{"compound": "tolovkite (IrSbS)", "space_group": "P2₁3, cubic", "method": "DD-r2SCANH with spin-orbit coupling", "excess of the least direct gap over the band gap by DD-r2SCANH [eV]": 0.14}
{"compound": "Mg₂CdZnS₄", "space_group": "Pmn2₁, orthorhombic", "method": "r2SCAN", "net magnetic moment [μB/atom]": 0.0}
{"compound": "Gd₄O₄Se₃", "space_group": "Amm2, orthorhombic", "method": "r2SCAN", "shear modulus [GPa]": 35, "Young's modulus [GPa]": 94}
{"compound": "PrNdTe", "space_group": "I4/mmm", "method": "rev-vdW-DF2", "formation energy [eV/atom]": -1.0}
{"compound": "Rb2Sn2S3", "space_group": "I213", "method": "perturbation theory (r2SCAN)", "electronic permittivity, as AMSET was given it": 5.1}
{"compound": "Sc5Te4", "space_group": "I4/m", "system": "(120) surface", "method": "r2SCAN+rVV10", "work function [eV]": 3.3}
{"compound": "Ba₄FeIrO₈", "space_group": "Cmmm, orthorhombic", "method": "HSE06", "calculated band gap [eV]": 1.4}
{"compound": "Sr₇Sn(BO₃)₆", "space_group": "R3̄, rhombohedral", "method": "r2SCAN", "net magnetic moment [μB/atom]": 0.0}